Simulation summary

HSE06 run on Ta2PdC [R-3m], neutral Ta vacancy, 28-atom cell finished: average DOS within approximately ±0.4 eV of the Fermi level = 0.393 states/eV per atom
r2SCAN run on TiTaNbRu3 [P4mm, No. 99], (110) slab, 6.5 Å slab finished: work function Φ = 4.55 eV
BEEF-vdW run on NiAgCu2Al6 [P3m1], Fe substituting for Ni, 1 in 4 (remark: doubtful: it includes the strain energy of another functional's geometry) finished: ΔE_sub = 0.08 eV
PET-OMat-S (machine-learned potential) run on YScCSe [P63mc, No. 186], (11-20) slab, 3.6 Å slab finished: surface energy = 0.90 J/m²
r2SCAN run on HfPt7 [I4/mmm, No. 139], (100) slab, 9.9 Å slab finished: surface energy = 2.17 J/m²
SevenNet-0 (machine-learned potential) run on BaVAsO6 [P312] finished: mean atomic volume = 14.3 Å3/atom
PBEsol run on Hf2Si [I4/mcm], Sn substituting for Si, 1 in 8 finished: average DOS within approximately ±0.4 eV of the Fermi level = 0.470 states/eV per atom
PBEsol run on CdHg3S2Te2 [R3m, No. 160], (11-20) slab, 10.9 Å slab finished: ionization energy = 5.22 eV
PBEsol run on Ra2CaSeO6 [Fm-3m, No. 225] finished: mean atomic volume = 14.2 Å3/atom
HSE06 run on Nb3Al2C [P4132], Zn substituting for Al, 1 in 8 (remark: doubtful: it includes the strain energy of another functional's geometry) finished: ΔE_sub = 0.39 eV
WC run on OsGa2 [Fddd, No. 70], (001) slab, 8.7 Å slab finished: work function Φ = 4.64 eV
HSE06 run on Ti3InN [R-3m, No. 166], substitutional Ag on the Ti site, on 1 of 21 sublattice sites (remark: doubtful: it includes the strain energy of another functional's geometry) finished: ΔE_sub = 1.92 eV